DFT results

PdAg₃F₆ in No. 14 | DFT (r2SCAN) | fully spin-polarised energy range at the top of the valence band 0.66 eV | opposite-spin CBM relative to the overall CBM 0.37 eV
RhCo₃ in No. 25 | DFT (r2SCAN) | plasma frequency 5.42 eV | root mean square (RMS) electron velocity on the Fermi surface 4.54 ×10⁵ m/s | interconnect figure of merit ρλ 9.27 ×10⁻¹⁶ Ω m² | ωp,min 5.21 eV | largest intraband plasma frequency 5.75 eV | resistivity × MFP along the best axis 7.48 ×10⁻¹⁶ Ω m²
double perovskite MoCaSr₂O₆ | DFT (r2SCAN) | Bader volume averaged over Sr sites 16.5 Å³ | Bader volume averaged over Ca sites 11.1 Å³ | Bader volume averaged over Mo sites 8.3 Å³ | Bader volume averaged over O sites 14.3 Å³
thortveitite-type V₂Zn₂O₇ | r2SCAN with spin–orbit coupling | r2SCAN-calculated gap including spin-orbit effects 2.40 eV
AlFe₂ in No. 63 | DFT (r2SCAN) | Fe 3d partial density of states at the Fermi level per eV per Fe atom 0.48 | Al 3p partial density of states at the Fermi level per eV per Al atom 0.22
pyrochlore Nb₂Sn₂O₇ | DFT (r2SCAN) | ΔE_hull 144 meV per atom | E_coh 5.80 eV atom⁻¹ | D_calc 5.94 g cm⁻³ | ΔEf with SOC -2.221 eV atom⁻¹
Nd2Zn5Sn in Cmcm | DFT (r2SCAN) | Nd 5d partial density of states at the Fermi level per eV per Nd atom 0.89 | Zn 3d partial density of states at the Fermi level per eV per Zn atom 0.008 | Sn 5s partial density of states at the Fermi level per eV per Sn atom 0.008 | Sn 5p partial density of states at the Fermi level per eV per Sn atom 0.20
MoSr₂O₄ in No. 71 | r2SCAN+U | largest sphere-integrated spin magnetic moment 1.01 μ_B